Simulation summary

Task: estimate the DFT-r2SCAN result for Be_C-O_C in C (Fd-3m) (net spin 1 μB at charge -1 and 0 μB at charge -2) (remark: such energies were too low in their lab check).
Answer: vertical emission energy for radiative capture of an electron by the defect in charge state -1 0.14 eV, vertical electron photoionization energy of the defect in charge state -2 0.54 eV, vertical emission energy for radiative hole capture at charge state -2 3.82 eV and vertical photoionization energy for hole emission from charge state -1 4.22 eV

Q: What does HISS give for a Cr_Al center in AlN (net spin 4 μB at charge -1 and 5 μB at charge -2) (remark: such values missed their lab check)?
A: The vertical emission energy for radiative capture of an electron by the defect in charge state -1 is 0.15 eV, the vertical electron photoionization energy of the defect in charge state -2 is 1.71 eV, the vertical emission energy for radiative hole capture at charge state -2 is 4.91 eV and the vertical photoionization energy for hole emission from charge state -1 is 6.47 eV.

Task: estimate the DD-r2SCAN result for a Hg_In center in bixbyite In2O3 (on the In site with 6 O neighbours at a mean 2.19 Å, net spin 1 μB at charge 0 and 0 μB at charge -1) (remark: the host also self-traps holes; such values missed their lab check).
Answer: vertical emission energy for radiative hole capture at charge state -1 1.15 eV and vertical photoionization energy for hole emission from charge state 0 2.90 eV

Q: What does DD-r2SCAN give for a Fe_Y center in cubic Y2O3 (on the Y site with 6 O neighbours at a mean 2.28 Å, net spin 5 μB at charge 0 and 4 μB at charge -1) (remark: such values missed their lab check)?
A: The vertical emission energy for radiative capture of an electron by the defect in charge state 0 is 1.37 eV and the vertical electron photoionization energy of the defect in charge state -1 is 4.02 eV.

Task: estimate the HISS result for C_i-H_i in 4H-SiC (net spin 1 μB at charge 0 and 0 μB at charge -1, in a metastable form at charge -1) (remark: such values missed their lab check).
Answer: vertical emission energy for radiative capture of an electron by the defect in charge state 0 0.17 eV, vertical electron photoionization energy of the defect in charge state -1 0.94 eV, vertical emission energy for radiative hole capture at charge state -1 2.74 eV and vertical photoionization energy for hole emission from charge state 0 3.51 eV

Task: estimate the DFT-HSE06 result for an As_O center in ZnO (net spin 2 μB at charge +1 and 1 μB at charge 0) (remark: such energies were too low in their lab check).
Answer: vertical emission energy for radiative capture of an electron by the defect in charge state +1 0.53 eV, vertical electron photoionization energy of the defect in charge state 0 1.84 eV, vertical emission energy for radiative hole capture at charge state 0 0.71 eV and vertical photoionization energy for hole emission from charge state +1 2.02 eV

Task: estimate the DFT-r2SCAN result for a Tc_Zr center in monoclinic ZrO2 (net spin 1 μB at charge -4 and 0 μB at charge -5) (remark: one charge is never the lowest (negative U); the host also self-traps holes; such energies were too low in their lab check).
Answer: vertical emission energy for radiative hole capture at charge state -5 3.25 eV

Q: What does DFT-HSE06 give for a N_O center in ZrSiO4 (I41/amd) (net spin 1 μB at charge +4 and 2 μB at charge +3) (remark: it has rearranged away from the named sites; the same atoms are lower as another defect; one charge is never the lowest (negative U); such energies were too low in their lab check)?
A: The vertical emission energy for radiative capture of an electron by the defect in charge state +4 is 3.03 eV and the vertical photoionization energy for hole emission from charge state +4 is 3.43 eV.